tantalum diboride (TaB₂) (P6/mmm), vacancy-assisted lanthanum migration, Ta-site substitutional–vacancy pair, vacancy also on the Ta site; optB86b-vdW on r2SCAN geometries (remark: the same calculation in r2SCAN missed its lab check); activation energy of diffusion at a fixed vacancy concentration 5.82 eV
niobium trialuminide (NbAl₃) (I4/mmm), vacancy-assisted vanadium migration, Al-site substitutional–vacancy pair, vacancy also on the Al site; PBEsol on r2SCAN geometries (remark: the same calculation in r2SCAN missed its lab check; an upper bound); activation energy of diffusion at a fixed vacancy concentration 0.85 eV
rhodium monosilicide (RhSi) (Pnma), vacancy-assisted beryllium migration, Si sublattice, paired with V_Si, lattice parameters b < a < c; RPBE on r2SCAN geometries (remark: the same calculation in r2SCAN missed its lab check); activation energy of diffusion at a fixed vacancy concentration 0.68 eV
Ti₂AlN (P6₃/mmc), vacancy-assisted niobium migration, Al-site substitutional–vacancy pair, vacancy also on the Al site; PBEsol on r2SCAN geometries (remark: the same calculation in r2SCAN missed its lab check); activation energy of diffusion at a fixed vacancy concentration 0.88 eV
vanadium(III) nitride (VN) (P6̄m2), vacancy-assisted platinum migration, N-site substitutional–vacancy pair, vacancy also on the N site; RPBE on r2SCAN geometries (remark: the same calculation in r2SCAN missed its lab check; may not be converged with the cell's size; an upper bound); activation energy of diffusion at a fixed vacancy concentration 2.26 eV